Computed values

Formula & Symmetry & Method & Remark & Alloy formation enthalpy from the P3m1 parent compounds SrInAl$_{2}$Sb and SrCdAl$_{2}$Sb [meV per atom] \\
\hline
Al$_{6}$Cd$_{2}$InSb$_{3}$Sr$_{3}$ & P31m, trigonal & PET-OMAD-S (machine-learned potential) & doubtful: the cell and its end members may not have kept one structure & 1.118 \\